First-principles data

| Formula | Space group | System | Method | Remark | Result | observed |
|---|---|---|---|---|---|---|
| surface reaction TiBr* → Ti* + Br* on the N/Ti-terminated TiN(100) surface | - | - | harmonic transition-state theory on r2SCAN+rVV10//rev-vdW-DF2 | the same calculation in rev-vdW-DF2 missed its lab check on barriers | lg(k_fwd/s⁻¹) at 200 °C -0.5; lg(k_fwd/s⁻¹) at 300 °C 1.9; lg(k_fwd/s⁻¹) at 400 °C 3.6; log10 of the reverse rate constant in s⁻¹ at 300 °C, per site at unit coverages 13.1 | - |
| amorphous InGaO_x (In/Ga = 1/1) | - | O atom (bonded to 3 In and 1 Ga; 3.89 Å from the defect) at interstitial H (charge +1; as a hydroxyl; nearest metals In at 2.6 Å, In at 2.7 Å, In at 2.7 Å, In at 3.0 Å and Ga at 3.0 Å) | LAK on r2SCAN geometries | such values missed their lab check; a learned potential made the glass; includes a lasting rearrangement of the glass | C_Q(¹⁷O) 2.31 MHz | - |
| the gas-phase dissociation BMe3(PH3)⁺ → BMe2(PH3) + CH3⁺ | - | - | ωB97M-V//ωB97X-D3(BJ) | not checked against measurements | energy change on dissociation at 0 K 4.62 eV | - |
| 4H polytype of SiC (P6₃mc) with arsenic substituted for 2.08% of its carbon atoms (1.0×10²¹ dopants per cm³) | - | charge-neutral periodic doping, hexagonal site bonded to 4 silicon atoms, cell fixed to the undoped r2SCAN lattice, dopant site symmetry 3m, no spin-orbit interaction | LAK on r2SCAN geometries | the same calculation in HSE06 missed its lab check; another form is close in energy, and other methods may prefer it; the Fermi level is uncertain | Fermi level position above the VBM 3.157 eV | - |
| gas-phase reaction MoOF4 + Si(NH2)4 → Mo(OSi(NH2)3)(NH2)F4 | - | second reactant: a molecular model of an amino group; surface modeled: silicon nitride | transition-state theory with Eckart tunneling on ωB97M-V//ωB97X-D3(BJ) (ωB97X-V for some structures) | not checked against measurements; part of the path wasn't followed, so the barrier may be higher | base-10 logarithm of the high-pressure-limit probability of reaction per collision at 100 °C -15.4; base-10 logarithm of the high-pressure-limit probability of reaction per collision at 200 °C -13.3; base-10 logarithm of the high-pressure-limit probability of reaction per collision at 300 °C -12.0; base-10 logarithm of the high-pressure-limit probability of reaction per collision at 400 °C -11.0 | - |
| ZrO₂:Gd,Ga (P21/c monoclinic), Gd on 3.12% and Ga on 3.12% of cation sites, compensating vacancies on 1.56% of O sites | - | zero stress, one Zr₃₀GdGaO₆₃ special quasirandom structure (SQS) | r2SCAN+rVV10 | - | mean Bader charge on Gd atoms 2.19 e; mean Bader charge on Zr atoms 2.68 e; mean Bader charge on Ga atoms 1.99 e; mean Bader charge on O atoms -1.34 e | - |
| Ge | - | Cuᵢ center | r2SCAN with HSE06 band edges + a hydrogenic model with r2SCAN's band mass | an unsure finite-size correction; a lower state may be missing; spin-orbit coupling matters here, and is left out; too shallow, from the light mass at Γ; less sure for a partly filled d or f shell; this method missed its lab check | (+/0) thermodynamic transition level above the valence band edge 0.76 eV; (+/0) thermodynamic transition level below the conduction band edge 0.00 eV | Ge (Fd-3m): defect level above the valence band 0.23 eV (for Cu, interstitial Cu, deep donor, level H3, p-type, DLTS) |
| an isolated pair of neutral Si and Ni atoms | - | lowest electronic state found | scalar-relativistic r2SCAN | - | gap from the lowest to the next electron configuration found with the atoms 1.6 Å apart 0.57 eV; gap from the lowest to the next electron configuration found with the atoms 1.8 Å apart 0.67 eV | - |
| the asymmetric 52.2° grain boundary (5 -11 3)/(-5 -9 7) (Σ31) in CsCl-type IrAl | - | - | DFT (r2SCAN) | may depend on the cell's size | largest interstitial site radius, center to nearest nucleus 2.20 Å | - |
| CaRh₃B₂ | No. 191 | r2SCAN lattice parameters and atomic positions | DFT (r2SCAN) | - | ρλ along the a axis at constant λ 28.1 ×10⁻¹⁶ Ω m²; ρ₀λ product along c (constant mean free path approximation) 16.6 ×10⁻¹⁶ Ω m²; ρ×λ figure of merit (constant mean free path, from the isotropic average of the conductivity tensor) 22.8 ×10⁻¹⁶ Ω m² | - |
| CoAl | No. 221 | shear displacement of 1/2[1-11] across the (110) slip plane | DFT (r2SCAN) | - | magnitude of the slip displacement vector 2.445 Å | - |
| amorphous InGaZnO₄ | - | O atom (bonded to 1 In and 2 Ga at 1.86 to 2.33 Å), quenched sample no. 8, free of defects | HSE06 on r2SCAN geometries | such values missed their lab check; a learned potential made the glass | C_Q(¹⁷O) 6.34 MHz | - |
| HfO₂:(Gd,Nb) in the polar Pca2₁ phase, on 6.25% and 6.25% of cation sites respectively | - | zero external stress, single Hf₂₈Gd₂Nb₂O₆₄ SQS cell, lowest-lying free (unconstrained) switching path found, 32-f.u. cell | r2SCAN+rVV10 | 4f levels left out | volume per cation at the transition state 33.54 Å³; computed band-gap energy (at the transition state) 3.7 eV | - |
| polar orthorhombic (Pca21) HfO2 with Sn on 18.8% of the cation sites | - | stress-free, one quasi-random Hf26Sn6O64 cell, uniform polarization reversal with oxygen crossing the cation planes, through Pbcm | DFT (LDA) | the same calculation in r2SCAN+rVV10 missed its lab check; real films switch at far lower fields | Ec,int from the path's maximum slope, forward direction 17.1 MV/cm; intrinsic coercive field from max. dE/dP along the path, backward switching 17.3 MV/cm | - |
| isolated neutral N–Cl diatomic system | - | head-on impact, CM-frame energies, lowest electronic state obtained | scalar-relativistic PBE0 | not checked against measurements | turning-point distance for a collision energy of 1000 eV 0.3228 Å; turning-point distance for a collision energy of 3000 eV 0.1928 Å | - |
| Si | - | In(Si)-Cuᵢ complex, minimum-energy configuration at every charge state | DFT (r2SCAN) | - | relaxation volume of the defect with charge 0 16.5 Å³; min. slope of formation energy vs. (001) biaxial tensile strain across orientational variants of the defect, charge 0 -129 meV/%; largest (most positive or least negative) strain derivative of the formation energy among defect orientations, (001) biaxial tension, q = 0 -120 meV/%; lowest slope of formation energy vs. tensile strain among defect orientations, uniaxial stress along [110], charge 0 -61 meV/%; strain derivative of the defect formation energy for uniaxial stress along [110] (tensile strain positive), charge state 0, maximum over defect orientations -52 meV/% | - |